Calculated properties

Au2 Cl6 Fr1 K1 (space group P2$_1$/m, no. 11)
functional: HSEsol
computed E$_g$ (direct): 2.10 eV
computed band gap in the presence of spin-orbit coupling: 1.89 eV
calculated density: 4.74 g/cm³
E$_{hull}$ (compound itself excluded from the hull): 10 meV per atom

BaAl2O(BO3)2 (space group Cm), no spin
functional: r²SCAN
modulus of rigidity (G): 27 GPa
modulus of elasticity: 70 GPa

Ba2 Cl2 O4 Pt3 (space group I4/mmm, no. 139)
functional: GGA-PBE
formation energy per atom: -1.2 eV/atom

C1 Sb1 Ti2 (space group P6$_3$/mmc, no. 194)
functional: r²SCAN
calculated density: 6.38 g/cm³
E$_{hull}$ (compound itself excluded from the hull): 1 meV per atom
cohesion energy: 5.65 eV/atom
electronic DOS g(E$_F$): 0.64 per eV per atom

Cl6 Rb2 Se1 (space group Fm$\bar{3}$m, no. 225)
functional: r²SCAN
calculated density: 3.00 g/cm³
E$_{hull}$ (compound itself excluded from the hull): -90 meV per atom
cohesion energy: 2.64 eV/atom
experiment: density = 3.07 g/cm³ (cubic I1_1)

orthorhombic lithium manganese dioxide, double counting: following, kelvin: 600
functional: PBEsol+DMFT at 600 K, paramagnetic
DMFT-calculated electronic gap of the paramagnet: 1.8 eV
largest long-time local moment (z component, paramagnetic DMFT): 3.9 μ_B
maximum DMFT instantaneous local moment √⟨m_z²⟩: 3.96 μ_B

Hf2ZrS6 (space group P-31m)
functional: HSE
computed E$_g$: 1.8 eV

As7 Cs1 K1 Rb1 (space group P1, no. 1)
functional: HSE
computed E$_g$: 2.3 eV

Nb1 S1 Se1 (space group R3m, no. 160)
functional: optB86b-vdW
magnetic moment: 0.0 μB/atom

PaF$_5$ (protactinium(V) fluoride) (space group I4/m, no. 87)
functional: r²SCAN+rVV10
K$_0$: 31 GPa

As9 Cu3 Ge3 Si5 (space group Pmm2, no. 25)
functional: r²SCAN
formation energy per atom: -0.1 eV/atom

Au1 Ba2 N1 (space group R$\bar{3}$m, no. 166)
functional: r²SCAN
calculated density: 7.14 g/cm³
cohesion energy: 3.75 eV/atom